First-principles data

Calculations on methoxo(methyl)bis(methylcyclopentadienyl)hafnium adsorbed on a full inhibitor layer of acetic acid (bound by AcOH + OH* → C2H3O2* + H2O; 3.4 per nm²) on amorphous SiO<sub>2</sub> with 4.1 OH/nm² (lateral cell area: 1.45 nm²) with rev-vdW-DF2//r²SCAN+rVV10 (remark: not checked against measurements; one patch of a glass that a learned potential made; the slab has a lower form) yield a ΔE<sub>ads</sub> for the molecularly adsorbed state (negative = stable) of -0.76 eV.
Calculations on OH⁻-induced Si–Si cleavage of Si(OH)<sub>3</sub>-SiH<sub>3</sub> in water (cluster model for Si) (1 further explicit water, etchant at 1 mol/L, associative path) with ωB97M-V/SMD//B3LYP-D4 (remark: this method missed its lab check; with so few waters the separated reactants lie too high, so the etchant seems too reactive) yield a gas-phase electronic contribution to ΔG‡ at 25 °C of 16.3 kJ/mol, a continuum solvation component of the Gibbs free energy barrier at 25 °C of 25.9 kJ/mol, a ZPE contribution to ΔG‡ at 25 °C of -1.4 kJ/mol, a thermal enthalpy contribution to ΔG‡ at 25 °C of -3.4 kJ/mol and an entropy term (-TΔS) of the free energy barrier at 25 °C of 8.5 kJ/mol.
With r²SCAN-D4//ωB97X-D3(BJ), we obtain for gaseous IrI4⁺ (singlet, cation of: iridium tetraiodide) a singlet–triplet electronic energy gap (E<sub>T</sub> − E<sub>S</sub>) of 0.52 eV.
Calculations on HfCl4 adsorbed on Si(100)-(2×1), with one H on each dimer atom (1.18 nm² cell) with optB88-vdW//r²SCAN+rVV10 (remark: not checked against measurements) yield a ΔE<sub>ads</sub> for the molecularly adsorbed state (negative = stable) of -0.57 eV.
With PBE0-D3(BJ)//ωB97X-D3(BJ), we obtain for gaseous SiI(OMe)3 (name: iodotrimethoxysilane) (remark: not checked against measurements) a VIE of 9.37 eV and an adiabatic ionisation energy of 8.90 eV.
Calculations on O on the As site neighboring Si on the Ga site in cubic gallium(III) arsenide (charge state +2) with r2SCAN yield a Q_Ga (Bader, single atom at r = 2.6 Å from the defect centre) of 0.93 e, an average Bader charge of 2 As atoms 2.8 Å from the defect center of -0.78 e, a Q_As (Bader, single atom at r = 3.0 Å from the defect centre) of -0.72 e, an average Bader charge of 2 Ga atoms 3.8 Å from the defect center of 0.65 e, an average Bader charge of 2 Ga atoms 3.9 Å from the defect center of 0.67 e and an average Bader charge of 2 As atoms 3.9 Å from the defect center of -0.66 e.
With LAK on r²SCAN geometries, we obtain for an O atom (bonded to 1 In, 2 Ga and 1 Zn at 1.91 to 2.23 Å) in amorphous InGaZnO<sub>4</sub> cooled from the melt at 270 K/ps (non-defective cell, melt-quench realization 7) (remark: such values missed their lab check; a learned potential made the glass) a C_Q (e²qQ/h) of ¹⁷O of -1.93 MHz.
Calculations on a regular O atom near the interface of amorphous Al2O3 on amorphous InGaZnO4 (1.4 Å into the amorphous Al2O3 from interface 2, total charge +1, reaction: among the atoms of O-H, a step that breaks In-O, In-O, In-O, Zn-O, O-Al, O-H, Al-O and Al-O and forms In-O, In-O, In-O, O-Al, O-Al and O-H) with r2SCAN (remark: one path at one site in one model; a more direct path may be much lower; may include a change elsewhere in the stack; an end point may not be fully relaxed; the products have a lower arrangement; only H's modes are counted; not checked against measurements) yield a ZPE(TS) − ZPE(initial state), H isotope of -0.144 eV, a ΔE<sub>ZPE</sub>‡ (forward, D) of -0.102 eV, a ΔZPE‡_rev (H) of -0.110 eV, a ZPE correction to the reverse activation energy (D) of -0.078 eV, a ΔZPE of reaction for H of -0.034 eV and a zero-point energy contribution to ΔE of reaction, with deuterium of -0.024 eV.
Calculations on the band of the symmetric P-H stretch of PH2 bonded to Ge (one mode per cell) at the reacting site after the step PH3(g) → PH2* + H* (at two bonded surface atoms (bare Ge and bare Ge)) on otherwise hydrogen-terminated Ge(110) surface (lateral cell size 1.4 nm²) with rev-vdW-DF2 (remark: not checked against measurements; the product may have lower forms) yield an infrared intensity per cell for polarization perpendicular to the surface of 0.0 km/mol.
With ωB97M-V/SMD//B3LYP-D4 with 12 explicit outer waters plus a DLPNO-CCSD(T) correction found without them, we obtain for the reaction [Si(C<sub>4</sub>H<sub>5</sub>O<sub>6</sub>)(OH)<sub>3</sub>](aq) ⇌ [Si(C<sub>4</sub>H<sub>4</sub>O<sub>6</sub>)(OH)<sub>3</sub>]⁻(aq) + H⁺(aq) (ligand, in any protonation state: L-tartrate) (remark: the same calculation in ωB97M-V/SMD missed its lab check; the method's mean absolute error on like measurements is 1.9 log units) an acidity constant pK_a at 25 °C of 3.9.
Calculations on a surface O atom (bonded to 3 Ti; 0.1 Å below the adsorbate-free surface's top heavy atom) beside the adsorbed product of the step O-H* + MoO2Cl2 → O-MoO2Cl* + HCl on (111) surface of TiN with a full oxygen overlayer where the next nitrogen layer would lie and hydrogen on every third oxygen atom (surface concentration Γ = 1.08 nm⁻²) with PBEsol ΔSCF on r²SCAN+rVV10 geometries (remark: its lab check passed, but had no case like this; an idealized termination; the product may have lower forms) yield an O 1s binding energy (referenced to the Fermi level, calibrated to one measured line) of 530.20 eV.
With detailed balance with unit sticking on r²SCAN+rVV10//rev-vdW-DF2, we obtain for adsorbed AlH<sub>3</sub> on Ir(111) (remark: the same calculation in rev-vdW-DF2 missed its lab check on binding energies; a bond is so stretched that an adsorbate may be little more than its pieces) a log10 of the rate constant for desorption in s⁻¹ at 200 °C of -34.4, a log10 of the rate constant for desorption in s⁻¹ at 300 °C of -25.6 and a log10 of the rate constant for desorption in s⁻¹ at 400 °C of -19.4.
Calculations on a lone rhodium adatom at a B step on Rh(111) whose edge has cobalt in every second site with transition-state theory on RPBE with PBEsol's prefactor (remark: the same calculation in r2SCAN+rVV10 missed its lab check on barriers; the added element's arrangement is assumed) yield a terrace hopping rate per path at 25 °C of 2.6e+09 s⁻¹, a terrace hopping rate per path at 100 °C of 9.9e+09 s⁻¹ and a terrace hopping rate per path at 250 °C of 4.7e+10 s⁻¹.
Calculations on a C atom (bonded to 2 C and N, and to Mo of the surface; C-C 1.41 to 1.45 Å, C-N 1.43 Å, C-surface Mo 2.47 Å) of intact adsorbed benzotriazole on bare Mo(110) slab (surface concentration Γ = 0.89 nm⁻²) with r²SCAN ΔSCF on r²SCAN+rVV10 geometries (remark: not checked against measurements) yield a core-level C 1s binding-energy shift (relative to C bonded to N and 2 C in gaseous benzotriazole, 1.36, 1.39 and 1.41 Å from its heavy neighbours, after adding the adsorbate-free surface's work function) of -1.44 eV, an initial-state part of the C 1s shift (relative to C bonded to N and 2 C in gaseous benzotriazole, 1.36, 1.39 and 1.41 Å from its heavy neighbours, after adding the adsorbate-free surface's work function) of 1.65 eV and a final-state (screening) part of the C 1s shift (relative to C bonded to N and 2 C in gaseous benzotriazole, 1.36, 1.39 and 1.41 Å from its heavy neighbours, after adding the adsorbate-free surface's work function) of -3.09 eV.
With HSE06-D3(BJ)//r²SCAN+rVV10, we obtain for the reaction Hf* + 4 Cl* + pyridine(g) → Hf vacancy + HfCl4(py)(g) (py = pyridine) at a top Hf atom (originally bonded to 4 O and 3 Cl) on chlorine-terminated m-HfO<sub>2</sub>(-111) with a Cl surface density of 9.2 nm⁻² (lateral cell area of 1.31 nm²) (remark: not checked against measurements; includes the strain of a crowded layer; may include a rearrangement of the surface) a total reaction energy per atom removed of 0.86 eV.
With DD-PBE0 on r²SCAN geometries, we obtain for an extra Mo atom in hydrogenated amorphous silicon carbide (SiC:H) with 42% H (charge +2, Fermi level at mid-gap, mean over cells' lowest sites) (remark: not checked against measurements; the glass is a bond-switching model) a solution energy referenced to the isolated Mo atom of -0.56 eV.
With PBEsol, we obtain for randomly placed interstitial C atoms in NiSi (Pnma) (3.1 per 100 lattice sites, begun on the site that a learned potential chose) (remark: the interstitials may not be on their most stable site; many defects may have changed form on relaxing) a typical nearest-neighbour C–C separation of 3.04 Å, a typical distance d(C–Ni) to the closest Ni atom of 1.96 Å, a typical distance d(C–Si) to the closest Si atom of 1.90 Å, a typical nearest-neighbour Ni–Ni separation of 2.60 Å, a typical distance d(Ni–Si) to the closest Si atom of 2.27 Å and a typical nearest-neighbour Si–Si separation of 2.63 Å.
With HSE06 (partly with r²SCAN force constants) + T-matrix and Boltzmann transport, we obtain for As on Al's site in AlSb (F-43m) (neutral, 1e20 defects/cm³) (remark: the same calculation in r2SCAN missed its lab check; from a small supercell, whose images affect the defect strongly) an average inverse phonon lifetime due to defects at 0.5 THz of 0.46 ns⁻¹, an average inverse phonon lifetime due to defects at 1 THz of 17 ns⁻¹, an average inverse phonon lifetime due to defects at 1.5 THz of 180 ns⁻¹, an average inverse phonon lifetime due to defects at 2 THz of 82 ns⁻¹ and an average inverse phonon lifetime due to defects at 3 THz of 49 ns⁻¹.
Calculations on the gas-phase reaction HfMe4 + NH3 → HfMe3(NH2) + CH4 with PBE0-D3(BJ) (remark: not checked against measurements) yield a ΔrH(298 K) of -113.0 kJ/mol and a reaction entropy at 298 K and 1 bar of 7 J/(mol K).
Calculations on Ru_i in amorphous Si<sub>3</sub>N<sub>4</sub> (charge state q = 0, lowest-energy site per supercell, averaged over supercells) with r2SCAN (remark: a learned potential made the glass; the guest binds to a flaw of the glass in some cells) yield a Bader charge of Ru of 0.09 e and a net magnetic moment (spin) of 1.5 Bohr magnetons.
Calculations on initially bare m-ZrO<sub>2</sub>(-111) at an oxygen replacement density of 5.3 nm⁻², with 2 Br taking the place of each O (lateral cell area of 1.33 nm²) with r²SCAN+rVV10 (remark: a rebuilt layer, which a real surface needn't reach; from a provisional projection) yield a pre-modification mean ICOHP of the back bonds to O that survive, at surface Zr that becomes bonded to 1 added Br of -4.11 eV and a bond-averaged ICOHP for intact back bonds from surface Zr with 1 added Br to neighboring O, after modification of -4.14 eV.
With LAK on r²SCAN geometries, we obtain for an O atom (bonded to 4 In; 3.81 Å from the defect) at interstitial H (charge -1; as H on metal; nearest metals In at 1.8 Å, In at 2.0 Å, In at 2.2 Å, In at 3.0 Å and In at 3.4 Å) in amorphous In2O3 (remark: such values missed their lab check; a learned potential made the glass; usually not the lowest form at this charge; includes a lasting rearrangement of the glass) a C_Q (e²qQ/h) of ¹⁷O of -2.02 MHz.
Calculations on the reaction RuO4 → RuO3* + O* at a full inhibitor layer of 1,2,4-triazole (bound by triazole → C2H3N3*; 3.8 per nm²), less one molecule per cell, on Ru(0001) (clean surface) (in-plane cell area 1.57 nm², pressure of the gas 10 Pa) with transition-state theory on rev-vdW-DF2//r²SCAN+rVV10 (remark: not checked against measurements; from a constrained structure, not a true saddle; with estimated vibrations) yield a log10 of the reverse rate constant in s⁻¹ at 250 °C of 9.1 and a log10 of the reaction probability at 250 °C of 0.0.
With scalar-relativistic LDA, we obtain for a neutral Na atom interacting with a neutral Cl atom in vacuum (lowest-energy electronic solution found, head-on encounter, energy as E<sub>CM</sub>) (remark: not checked against measurements) a turning-point distance for a collision energy of 1000 eV of 0.3817 Å and a turning-point distance for a collision energy of 3000 eV of 0.2333 Å.